Calculated properties

compound & space group & case & method & remark & substitution energy E_sub [eV] \\
\hline
LT-TiPtGe & - & vanadium at the Ti position, sublattice concentration 1/8 & MACE-MPA-0 (machine-learned potential) & - & 1.6 \\
Bi₂Ge₃O₉ & No. 176 & Ir(Ge) center, sublattice concentration 1/6 & SevenNet-0 (machine-learned potential) & - & 4.2 \\
GeSe₂ & No. 43 & Re(Ge) center (site 1 of 2), sublattice concentration 1/12 & GGA-PBEsol & - & 1.1 \\
InGa₂AlAs₄ & No. 121 & Pb(Ga) center, sublattice concentration 1/10 & SevenNet-0 (machine-learned potential) & - & 1.1 \\
Ga₈Te₃Se₄S & No. 1 & P(Se) center (site 3 of 4), sublattice concentration 1/8 & MACE-MPA-0+D3(BJ) (machine-learned potential) & - & 1.2 \\
ZrO₂ & No. 137 & Pd(Zr) center, sublattice concentration 1/16 & r2SCAN+SOC & doubtful: it includes the strain energy of another functional's geometry & 10.9 \\
Y₃ZrO & No. 166 & W(Zr) center, sublattice concentration 1/7 & r2SCAN+D3(BJ)-ATM & doubtful: it includes the strain energy of another functional's geometry & 1.3 \\
MgCu4In & F-43m & Au substituting for Cu, 1 in 16 & r²SCAN & - & -0.3 \\
Hf2S3Te & - & Sb substituting for Te in a sheet, 1 in 6 & PET-OMat-S (machine-learned potential) & - & 1.4 \\
Sc₄Rh₂AuCu & No. 166 & Pd(Cu) center, sublattice concentration 1/4 & PET-OMat-S (machine-learned potential) & - & -1.2 \\
stannite Cu₂CdSiTe₄ & - & Pt(Cd) center, sublattice concentration 1/4 & GGA-PBEsol & - & 1.0 \\
Zr₂Pt₂GaAl & No. 187 & Hg(Ga) center, sublattice concentration 1/6 & TM & doubtful: it includes the strain energy of another functional's geometry & 1.2 \\
UNi₄Al & No. 216 & In(Al) center, sublattice concentration 1/4 & LDA & - & 0.7 \\
Ag₂ZnI₄ & No. 31 & Fe(Zn) center, sublattice concentration 1/4 & SevenNet-0 (machine-learned potential) & - & 1.4 \\
Cs₂ThBrI₅ & No. 107 & Rb(Cs) center, sublattice concentration 1/8 & GGA-PBEsol & - & 0.3 \\
MgIn2Se4 & I-4 & Hg substituting for In (site 1 of 2), 1 in 10 & r²SCAN & - & 2.4 \\
InGaN₂ & No. 6 & Pb(In) center (site 2 of 3), sublattice concentration 1/6 & r2SCAN+SOC & doubtful: it includes the strain energy of another functional's geometry & 2.5 \\
LiNbO3-type LiTaO₃ & - & Rh(Li) center, sublattice concentration 1/8 & r²SCAN & - & 5.3 \\
Co3Sn2Se2 & R-3m & Te substituting for Se, 1 in 8 & r²SCAN & doubtful: it includes the strain energy of another functional's geometry & 0.9 \\
In₅Ga₂As₂Sb₅ & No. 8 & Mg(In) center (site 3 of 5), sublattice concentration 1/15 & r²SCAN & - & 0.2 \\
Zr2FePtSb2 & I-42d & Ru substituting for Fe, 1 in 4 & r²SCAN & - & -1.2 \\
UB₂C & No. 166 & S(C) center, sublattice concentration 1/6 & GGA-PBEsol & - & 1.1 \\
Zr₂VSe₆ & - & Br(Se) center in a sheet, sublattice concentration 1/24 & HSE & doubtful: it includes the strain energy of another functional's geometry & -1.1 \\
D019 Ti₃Sn & - & Ta(Sn) center, sublattice concentration 1/6 & HSE & - & 1.6 \\